Simulation summary

PBEsol run on Zn3MgGe2Si2O12 (P1) finished: cell volume per atom = 11 Å^3/atom
r2SCAN run on Zn3Cd2Mg3O8 (Cm), neutral point defect V(Mg) (site 1 of 3), 32 atoms per supercell finished: M_tot per cell = 2 μB, largest single-site spin moment (m_max) = 0.465 μB
r2SCAN+rVV10 run on Pd2Nb (Immm), point defect Zn(Pd), 1-in-18 replacement finished: DOS within ~0.4 eV of E_F = 0.575 states/eV per atom
r2SCAN run on TaCs2Br3ClI2 (Fmm2) finished: average nearest-neighbor distance for bromine atoms = 2.574 Å
r2SCAN+SOC run on NbMoRuC (P-6m2), Zr substituting for Nb, 1 in 8 finished: DOS within ~0.4 eV of E_F = 0.595 states/eV per atom
OFR2 run on Co4VHf (F-43m) finished: DOS within ~0.4 eV of E_F = 1.325 states/eV per atom, spin polarisation of the electronic states near the Fermi level = 1.27 %, largest single-site spin moment (m_max) = 1.406 μB
vdW-DF3-opt1 run on Au2Pd3Pt (P4/mmm) finished: DOS within ~0.2 eV of E_F = 1.281 states/eV per atom
HSE06 run on Ta2BP(11-20) surface (P63/mmc), thickness t = 8.3 Å (remark: doubtful: it includes the strain energy of another functional's geometry) finished: surface energy γ = 3.4 J m⁻²
HSE06 run on Hg4CdTe5 (Cm), point defect In(Hg) (site 2 of 2), 1-in-12 replacement (remark: doubtful) finished: substitutional energy = 0.1 eV
HSE06 run on Pd4HfSc3(11-20) surface (R-3m), thickness t = 4.6 Å (remark: doubtful) finished: DOS within ~0.2 eV of E_F = 0.675 states/eV per atom
PBEsol run on Fe2MnF8(110) surface (I-42m), thickness t = 10.0 Å (remark: not the ground state) finished: net magnetic moment μ = 1.2 μ_B/atom
rMS-RPBEl run on Li4OBr2(100) surface (I4/mmm), thickness t = 3.9 Å finished: ionization potential (IP) = 5.6 eV
r2SCAN run on Y5S6 (C2/m), (010) surface, 11.5 Å film finished: work function Φ = 2.7 eV
optPBE-vdW run on AlNb2Ta (P4/mmm) finished: DOS within ~0.2 eV of E_F = 0.661 states/eV per atom
PBEsol run on ZnMgGeSiO6 (Cc) finished: cell volume per atom = 11 Å^3/atom
SCAN+rVV10 run on SrLi2Na2P2(11-20) surface (R-3m), thickness t = 4.4 Å finished: calculated energy band gap = 0.8 eV